{"compound": "CsNaMgSe₂", "space_group": "I4̄m2", "method": "HSE06+BSE", "optical reflectivity at a wavelength of 589 nm [%]": 16.87, "n(589 nm)": 2.394}
{"compound": "SrNbO3", "space_group": "R-3c", "method": "TASK", "optical reflectivity at a wavelength of 589 nm [%]": 79.24, "n(589 nm)": 0.140, "imaginary refractive index (589 nm)": 1.181, "n(193 nm)": 2.331, "imaginary refractive index (193 nm)": 0.970}
{"compound": "Be₄TeO₃", "space_group": "Amm2", "method": "SOGGA11-X", "optical reflectivity at a wavelength of 589 nm [%]": 13.79, "n(589 nm)": 2.181, "imaginary refractive index (589 nm)": 0.000, "n(193 nm)": 2.670, "imaginary refractive index (193 nm)": 0.233}
{"compound": "RbCs₂OCl", "space_group": "P4/mbm", "method": "MN15-L", "optical reflectivity at a wavelength of 589 nm [%]": 7.557, "n(589 nm)": 1.750, "imaginary refractive index (589 nm)": 0.098, "n(193 nm)": 1.590, "imaginary refractive index (193 nm)": 0.488}
{"compound": "SnHgSe₂", "space_group": "Pmmn", "method": "r2SCAN meta-GGA", "optical reflectivity at a wavelength of 589 nm [%]": 46.02, "n(589 nm)": 4.591, "n(193 nm)": 1.538, "imaginary refractive index (193 nm)": 1.853}
{"compound": "PbBiO₂I", "space_group": "I4mm", "method": "HSE06+BSE", "optical reflectivity at a wavelength of 589 nm [%]": 24.86, "n(589 nm)": 2.989}
{"compound": "SrMgAlNbO6", "space_group": "F-43m", "method": "G0W0+BSE", "optical reflectivity at a wavelength of 589 nm [%]": 12.92, "n(589 nm)": 2.122}
{"compound": "Na₂ZnOTe", "space_group": "P4/mmm", "method": "r2SCAN+D3(BJ)", "optical reflectivity at a wavelength of 589 nm [%]": 21.43, "n(589 nm)": 2.613, "imaginary refractive index (589 nm)": 0.500, "n(193 nm)": 1.613, "imaginary refractive index (193 nm)": 1.644}
{"compound": "SnCdSe2", "space_group": "Pmmn", "system": "on the lattice of SnZnSe2", "method": "rVV10", "optical reflectivity at a wavelength of 589 nm [%]": 51.59, "n(589 nm)": 4.334, "n(193 nm)": 1.214, "imaginary refractive index (193 nm)": 1.831}
{"compound": "B₅N₃P₂", "space_group": "Imm2", "method": "DFT (PBEsol)", "optical reflectivity at a wavelength of 589 nm [%]": 23.86, "n(589 nm)": 2.909, "imaginary refractive index (589 nm)": 0.047, "n(193 nm)": 3.442, "imaginary refractive index (193 nm)": 1.630}
{"compound": "CaMg₂NBi", "space_group": "P4/mmm", "method": "DFT-LDA", "optical reflectivity at a wavelength of 589 nm [%]": 42.72, "n(589 nm)": 4.251, "imaginary refractive index (589 nm)": 1.452, "n(193 nm)": 1.199, "imaginary refractive index (193 nm)": 2.181}
{"compound": "ordered Mg₀.₂₅Hg₀.₇₅O", "space_group": "I4/mmm", "method": "r2SCAN meta-GGA", "optical reflectivity at a wavelength of 589 nm [%]": 23.20, "n(589 nm)": 2.632, "imaginary refractive index (589 nm)": 0.719, "n(193 nm)": 1.526, "imaginary refractive index (193 nm)": 0.857}
{"compound": "LuAgF₄", "space_group": "P4/mmm", "method": "HSE06+BSE", "optical reflectivity at a wavelength of 589 nm [%]": 6.087, "n(589 nm)": 1.655}
{"compound": "Na₂CdOTe", "space_group": "P4/mmm", "method": "WC", "optical reflectivity at a wavelength of 589 nm [%]": 26.81, "n(589 nm)": 2.960, "imaginary refractive index (589 nm)": 0.705, "n(193 nm)": 1.507, "imaginary refractive index (193 nm)": 1.438}
{"compound": "IrAl", "space_group": "P4/mmm", "method": "DFT (PBEsol)", "optical reflectivity at a wavelength of 589 nm [%]": 45.67, "n(589 nm)": 2.905, "imaginary refractive index (589 nm)": 2.478}
{"compound": "PbAg₂Se₂", "space_group": "I4/mmm", "method": "DFT-LDA", "optical reflectivity at a wavelength of 589 nm [%]": 44.10, "n(589 nm)": 3.799, "imaginary refractive index (589 nm)": 2.038, "n(193 nm)": 1.536, "imaginary refractive index (193 nm)": 2.051}
{"compound": "YSbO2F2", "space_group": "P-4m2", "method": "HSE06+BSE", "optical reflectivity at a wavelength of 589 nm [%]": 17.42, "n(589 nm)": 2.432}
{"compound": "CaNbO₃", "space_group": "R3̄c", "method": "r2SCAN meta-GGA", "remark": "doubtful: two programs disagree under PBEsol", "optical reflectivity at a wavelength of 589 nm [%]": 14.40, "n(589 nm)": 0.596, "imaginary refractive index (589 nm)": 0.488}
{"compound": "GaPTe₂", "space_group": "R3̄m", "method": "r2SCAN meta-GGA", "optical reflectivity at a wavelength of 589 nm [%]": 80.54, "n(589 nm)": 2.333, "imaginary refractive index (589 nm)": 6.071, "n(193 nm)": 1.566, "imaginary refractive index (193 nm)": 1.764}
{"compound": "CsCl-type RhAl", "method": "r2SCAN meta-GGA", "optical reflectivity at a wavelength of 589 nm [%]": 45.07, "n(589 nm)": 2.776, "imaginary refractive index (589 nm)": 2.441, "imaginary refractive index (193 nm)": 1.732}